Computed values

crystal & space group & system & method & result & expt. \\
\hline
HfZr$_{3}$O$_{8}$ & I$\bar{4}$2m, #121 & - & PBE0 & formation energy -3.59 eV atom⁻¹ & - \\
Cu$_{2}$MgGeTe$_{4}$ & I$\bar{4}$2m, #121 & temperature: 300, bands: hse06, doping: 19 & r²SCAN's bands fitted to HSE06's (with spin-orbit coupling) & bandgap of the input band structure (HSE06 with spin-orbit coupling, negative if the bands overlap) 0.79 eV & - \\
Zr3AlC & Cmcm & - & r²SCAN & volume 18.2 Å3/atom & - \\
Cu$_{2}$HfIn & Fm$\bar{3}$m, #225 & - & the bands' velocities (r²SCAN, with PBEsol's spin-orbit correction) & plasma frequency (r2SCAN, with any SOC correction) 5.56 eV & - \\
Bi3NbO8 & Pc & - & the Bethe-Salpeter equation (on r²SCAN's bands) & BSE-calculated electron–hole binding energy of the lowest-lying spin-singlet exciton 0.187 eV; ΔE$_{ST}$ 24.7 meV; energy difference ΔE between the first non-dark singlet state and the lowest singlet state 0.000 meV; first bright exciton energy above S$_{1}$ 0.000 meV & - \\
Dy$_{2}$Ni$_{3}$Ga$_{5}$ & Ibam, #72 & (1 0 0) face & r²SCAN & surface energy σ 1.63 J/m2 & - \\
beta-NaFeO2-type zinc germanium dinitride & - & - & r²SCAN's bands fitted to HSE06's (with spin-orbit coupling) & E$_{g}$ used (HSE06+SOC) 3.25 eV & - \\
Cs$_{2}$Zn$_{3}$S$_{4}$ & Ibam, #72 & - & r²SCAN & formation energy -1.17 eV atom⁻¹ & - \\
Ni$_{7}$SbAs$_{2}$ & I4/mmm, #139 & - & Eliashberg theory (on r²SCAN's linear response, with PBEsol's spin-orbit correction) & linear specific heat coefficient γ$_{el}$ (r2SCAN, incl. any SOC correction) 20.15 mJ/(mol K²); anisotropic Eliashberg T$_{c}$ (r2SCAN, with any spin-orbit correction) 0.0 K; EPC constant λ (r2SCAN, SOC-corrected where applicable) 0.34; T$_{c}$ (iso. Eliashberg, r2SCAN, incl. any SOC correction) 0.0 K; electron–phonon coupling constant times mean square phonon energy 94.4 meV²; α²F-weighted log-average phonon energy from r2SCAN, including any correction for SOC 12.8 meV & - \\
Hg2SnSiP4 & I-4 & - & r²SCAN & formation energy -0.06 eV atom⁻¹ & - \\
dipalladium silicide (Pd$_{2}$Si) & P$\bar{6}$2m, #189 & - & r²SCAN & theoretical density 9.44 g/cm^3; E$_{hull}$ (compound itself excluded from the hull) -102 meV atom⁻¹; energy of cohesion 4.97 eV atom⁻¹; electronic DOS g(E$_{F}$) 0.19 per eV per atom & density 9.589 g/cm³ (Fe2P type, X-ray density) \\
γ′-Fe$_{3}$NiN & - & - & r²SCAN & ω$_{p}$,mid/ω$_{p}$,max (principal values) 1; flat-surface absorptance averaged over the solar spectrum 47 %; visible light transmittance of a film 200 nm thick 0.00 %; LSPR quality factor −ε′/ε″ (λ = 555 nm) 0.00; reflectivity at 555 nm 47 %; difference in %R between polarizations (λ = 555 nm) 0 points & - \\
Th$_{5}$Pd$_{2}$ & C2/c, #15 & - & r²SCAN & ħω_p (r²SCAN) 2.43 eV; ρ(300 K) for 8 nm × 8 nm wire from r2SCAN 171.4 μΩ cm; phonon-limited resistivity at 77 K from the Ziman formula (r2SCAN) 36.00 μΩ cm; electron transport lifetime τ$_{tr}$ at room temperature (Drude model, r2SCAN) 5.3 fs; phonon-limited (1/ρ)(dρ/dT) at room temperature from r2SCAN 0.339 % per K; ratio of the resistivity along the least conductive direction to that along the most conductive 1.25 & - \\
ErV$_{4}$Al$_{8}$ & I4/mmm, #139 & - & r²SCAN & bulk modulus K 101 GPa & - \\
CuInSeS & I2$_{1}$2$_{1}$2$_{1}$, #24 & - & r²SCAN & bulk modulus K 67 GPa & - \\
La$_{3}$MgBi$_{5}$ & P6$_{3}$/mcm, #193 & (10$\bar{1}$0) face & r²SCAN+rVV10 & work function 3.90 eV & - \\
Ge$_{2}$Te$_{3}$ & C2, #5 & - & r²SCAN+rVV10 & volume 33.8 Å3/atom & - \\
In$_{2}$SnSe & I$\bar{4}$2d, #122 & (1 1 0) face & r²SCAN+rVV10 & surface energy σ 0.49 J/m2 & - \\
YCu3O4 & Pm-3n & - & r²SCAN & chroma C* 13; lightness index L* 48; a* value -7; b* color value (+ yellow, − blue) -11; smallest eigenvalue of the plasma frequency tensor 0.65 eV; ω$_{p}$,mid/ω$_{p}$,max (principal values) 1 & - \\
Bi$_{4}$MgO$_{9}$ & P2/c, #13 & - & AMSET (on r²SCAN's bands) & electron mobility in the photodiode 16.2 cm²/Vs; mobility μ$_{p}$ of holes in the photodiode material 3.7 cm²/Vs & - \\
tin hexaselenohypodiphosphate (Sn$_{2}$P$_{2}$Se$_{6}$) & P2$_{1}$/c, #14 & - & strained cells' levels (r²SCAN, without spin-orbit coupling) & valence-band deformation potential 2.2 eV & - \\
Bi$_{4}$InTe$_{7}$ & P$\bar{3}$m1, #164 & - & r²SCAN+rVV10, with independent particles & thin-film extinction coefficient (k) at λ = 248 nm 1.88; n$_{film}$(248 nm) 0.70 & - \\
Sc5Ge3 & P63/mcm & - & r²SCAN & magnetization M 0.00 μB/atom & - \\
Nb$_{7}$Mo$_{2}$ & Immm, #71 & - & anisotropic Eliashberg theory in r²SCAN & anisotropic Eliashberg T$_{c}$ (r2SCAN, with any spin-orbit correction) 11.1 K & - \\